Calculated properties

Cu(111) under a methylated silica monolayer that faces it with 4 metal-bound oxygens per Si8O12 cell, a model of a low-k dielectric
functional: rev-vdW-DF2
remark: not checked against measurements; an idealized interface
energy gained as the hydroxylated monolayer bonds to the metal and releases H2 (positive if favorable): 0.168 J/m²